DFT results

## ordered Cd$_{0.5}$Mg$_{0.25}$Zn$_{0.25}$S$_{0.75}$Te$_{0.25}$ (Pm), point defect Cd$_{Zn}^{0}$, supercell size: 32 atoms, reference: pure elements
r²SCAN+SOC results
remark: doubtful: it includes the strain energy of another functional's geometry
E$_{form}$: 0.37 eV